Calculated properties

Crystal & Space group & Case & Theory & Result \\
\hline
VIr & Cmcm, No. 63 & - & AM05 & electronic DOS in a window of about ±0.2 eV centered on the Fermi energy 0.614 states/eV per atom \\
Ag$_3$Pt$_5$ & Amm2, No. 38 & - & AM05 & average volume per atom 15.5 Å3/atom \\
Ca$_2$PF & Pmmn, No. 59 & +3% (001) biaxial strain, out-of-plane dimension fixed & PBEsol+D3 & min. optical phonon freq. at Γ (imag. as negative) 86.74 1/cm \\
TiCr$_5$ & C2/m, No. 12 & - & MACE-MPA-0 (machine-learned potential) & min. optical phonon freq. at Γ (imag. as negative) 165.7 1/cm \\
Cs2Rb2AuI2Br & Cmmm & - & PET-MAD-S 1.6+D3(BJ) (machine-learned potential) & transverse sound velocity v$_t$ of the polycrystalline aggregate 1.181 km/s; Debye characteristic temperature from elastic data 107.3 K \\
AgAl$_4$ & R$\bar{3}$m, No. 166 & - & r2SCAN+SOC & average volume per atom 16.2 Å3/atom \\
In$_4$Ga$_2$As$_3$Sb$_3$ & P3m1, No. 156 & ε = +1% along [1$\bar{1}$00], all other strain components zero & PET-OMat-S (machine-learned potential) & E$_{strained}$ − E$_{unstrained}$ 0.683 meV per atom; uniaxial stress σ (positive in tension) 0.685 GPa \\
Ti6In2N & P-3m1 & - & LDA & average volume per atom 15.4 Å3/atom \\